Calculated properties

formula & symmetry & method & formation energy [eV per atom] \\
\hline
Mg$_7$PdPb$_4$ & P-43m & r²SCAN & -0.11 \\
Tl$_2$GeTe$_5$ & P4/mbm & r2SCAN+rVV10 & -0.19 \\
CsIrO$_4$ & C2/c & r²SCAN & -0.99 \\
yttrium chromate(V) (YCrO$_4$) & I4$_1$/a & PBE+U & -2.75 \\